We ran r²SCAN on r²SCAN+rVV10 geometries on an N atom (in C11H24N3Zr; bonded to 2 C and Zr, and to Ga of the surface) of reacted ZrCp(NMe2)3 (turned into C11H24N3Zr (with H from the slab, on Ga and O)) on amorphous InGaZnO4 with a surface OH density of 6.9 nm⁻² (adsorbate coverage of 0.86 per nm²) (remark: one small patch, and a learned potential made the glass; the surface is metastable, as it has a lower form; other products may be lower) and found that its net Bader charge of the nitrogen atom in the ground state is -1.27 e, its Q_Bader of N (final state, incl. core-hole charge) is -1.20 e and its number of electrons gained by the adsorbate on core-hole formation from Bader analysis, which overestimates the charge transfer is 0.22.

When the etch step (*N)2(*NH)SiF + NH3(g) → (*N)2SiF(NH2)···*NH2 (NH3 adding across the Si-N back bond (to *NH)) on β-Si3N4(0001) with 6.0 NH2 and 6.0 NH per nm² (1.50 nm² cell) is calculated with r²SCAN+rVV10, the zero-point energy term ΔZPE in the reaction barrier from the adsorbed state is -0.07 eV, the vibrational zero-point correction to the saddle-point energy relative to the infinitely separated reactants is -0.02 eV, the ΔZPE for reactant adsorption is 0.05 eV and the change in zero-point energy from the separated reactants to the product is 0.13 eV.

We ran DD-r²SCAN + one-dimensional multiphonon theory with HSE06 coupling on an Au dopant on a Si site (Au(Si)) in 4H-silicon carbide [P63mc] (at the h site of Si, total magnetic moment 2 μ_B for q = +1 and 3 μ_B for q = 0) (remark: from an extrapolated curve; such values missed their lab check badly, and real capture can be far faster) and found that its direct multiphonon-emission cross section for valence-band hole capture at room temperature, q = 0 is 7.1e-16 cm².

When an adlayer of atomic N on Si-terminated ZrSi2(021) (axes c < a < b) (0.92 nm² cell) is calculated with optB88-vdW//rev-vdW-DF2 (remark: not checked against measurements; the surface itself rearranges; lies above a mixture of thinner and denser layers in rev-vdW-DF2; may be far too high, as forms that rebuild the surface were set aside), the mean energy of formation per adsorbate from N2(g) at 13.1 per nm² is -1.06 eV.